First-principles data

| compound | case | theory | remark | piezoelectric constant d33,f of a clamped film (along its normal) [pm/V] |
|---|---|---|---|---|
| polar orthorhombic (Pca21) HfO2 with Ti on 6.25% of the cation sites | (111) film at -3% biaxial strain, one quasi-random Hf30Ti2O64 cell, single domain, axis 1 the long one and 3 along the polarization as counted from fluorite | r2SCAN+rVV10 | not checked against measurements | -2.51 |
| magnesium- and silicon-codoped wurtzite AlN, with 16.7% and 16.7% of cation sites occupied, respectively | (0001) monodomain film, in-plane biaxial strain -2%, a single quasi-random Al$_{32}$Mg$_8$Si$_8$N$_{48}$ configuration | r2SCAN+rVV10 | this method missed its lab check | 2.71 |
| polar Pca2₁ phase of HfO$_2$ with 12.5 cat.% La and compensating vacancies on 3.12% of O sites | (001) thin film under 0% epitaxial strain, equal biaxial, one Hf$_{28}$La$_4$O$_{62}$ SQS supercell, single-domain, Cartesian 1 along the longest lattice vector of the polar cell, 3 along +P with fluorite as the zero of polarization | r2SCAN | not checked against measurements | -1.84 |
| polar orthorhombic (Pca21) Hf0.5Zr0.5O2 with Ge on 6.25% of the cation sites | (111) film at -1% biaxial strain, one quasi-random Hf15Zr15Ge2O64 cell, single domain, axis 1 the long one and 3 along the polarization as counted from fluorite | PBEsol | not checked against measurements | -5.27 |
| polar orthorhombic (Pca21) Hf0.5Zr0.5O2 with Sr on 3.12% of the cation sites and compensating vacancies on 1.56% of the O sites | (111) film at -1% biaxial strain, one quasi-random Zr16Hf15SrO63 cell, single domain, axis 1 the long one and 3 along the polarization as counted from fluorite | PBEsol | not checked against measurements | -3.24 |
| Pca2₁ ZrO$_2$:N (3.12% anion-site substitution, 1.56% of O sites vacant for charge compensation) | Zr$_{32}$O$_{61}$N$_2$ supercell, +2% biaxial strain in the (001) film plane, monodomain, long axis in direction 1 and fluorite-referenced polarization in direction 3 | r2SCAN | not checked against measurements | -4.98 |
| polar Pca2₁ phase of ZrO$_2$ with 6.25 cat.% Al and 6.25 cat.% Ta | (001) thin film under -2% epitaxial strain, equal biaxial, one Zr$_{28}$Al$_2$Ta$_2$O$_{64}$ SQS supercell, single-domain, Cartesian 1 along the longest lattice vector of the polar cell, 3 along +P with fluorite as the zero of polarization | LDA | not checked against measurements; functionals disagree widely | -3.17 |
| polar Pca2₁ phase of Hf$_{0.5}$Zr$_{0.5}$O$_2$ with 3.12 cat.% Be and compensating vacancies on 1.56% of O sites | (111) thin film under 0% epitaxial strain, equal biaxial, one Zr$_{16}$Hf$_{15}$BeO$_{63}$ SQS supercell, single-domain, Cartesian 1 along the longest lattice vector of the polar cell, 3 along +P with fluorite as the zero of polarization | PBEsol | not checked against measurements | -1.64 |
| polar o-ZrO$_2$ with 6.25% of the cations replaced by Ti | (111) thin film under 0% epitaxial strain, equal biaxial, one Zr$_{30}$Ti$_2$O$_{64}$ SQS supercell, single-domain, Cartesian 1 along the longest lattice vector of the polar cell, 3 along +P with fluorite as the zero of polarization | r2SCAN | not checked against measurements | -2.96 |
| polar o-ZrO$_2$ with 12.5% of the cations replaced by Ce | (001) thin film under -2% epitaxial strain, equal biaxial, one Zr$_{28}$Ce$_4$O$_{64}$ SQS supercell, single-domain, Cartesian 1 along the longest lattice vector of the polar cell, 3 along +P with fluorite as the zero of polarization | PBEsol | not checked against measurements | -2.33 |
| polar o-ZrO$_2$ with 6.25% of the cations replaced by Ce | (111) thin film under -3% epitaxial strain, equal biaxial, one Zr$_{30}$Ce$_2$O$_{64}$ SQS supercell, single-domain, Cartesian 1 along the longest lattice vector of the polar cell, 3 along +P with fluorite as the zero of polarization | PBEsol | not checked against measurements | -6.69 |
| magnesium- and zirconium-codoped wurtzite AlN, with 16.7% and 16.7% of cation sites occupied, respectively | (0001) monodomain film, in-plane biaxial strain +2%, a single quasi-random Al$_{32}$Mg$_8$Zr$_8$N$_{48}$ configuration | PBEsol | the same calculation in r2SCAN+rVV10 missed its lab check | 20.48 |
| polar Pca2₁ phase of HfO$_2$ with 6.25 cat.% In and compensating vacancies on 1.56% of O sites | (001) thin film under -2% epitaxial strain, equal biaxial, one Hf$_{30}$In$_2$O$_{63}$ SQS supercell, single-domain, Cartesian 1 along the longest lattice vector of the polar cell, 3 along +P with fluorite as the zero of polarization | LDA | not checked against measurements | -1.75 |
| polar Pca2₁ phase of HfO$_2$ with 3.12 cat.% Mg and compensating vacancies on 1.56% of O sites | (001) thin film under -1% epitaxial strain, equal biaxial, one Hf$_{31}$MgO$_{63}$ SQS supercell, single-domain, Cartesian 1 along the longest lattice vector of the polar cell, 3 along +P with fluorite as the zero of polarization | LDA | not checked against measurements | -2.50 |
| polar Pca2₁ phase of ZrO$_2$ with 6.25 cat.% Lu and compensating vacancies on 1.56% of O sites | (001) thin film under 0% epitaxial strain, equal biaxial, one Zr$_{30}$Lu$_2$O$_{63}$ SQS supercell, single-domain, Cartesian 1 along the longest lattice vector of the polar cell, 3 along +P with fluorite as the zero of polarization | LDA | not checked against measurements | -4.15 |
| polar orthorhombic (Pca21) HfO$_2$ | coherently strained (001) film, +1% biaxial, single ferroelectric domain, 1-axis long, 3-axis parallel to the fluorite-referenced polarization | r2SCAN+rVV10 | not checked against measurements | -4.34 |